We ran rVV10 on Rh10NiPt (space group I4/mmm) (remark: doubtful: it includes the strain energy of another functional's geometry) and found that its mixing enthalpy with respect to P4/mmm Rh5Pt and P4/mmm Rh5Ni is -6.682 meV per atom.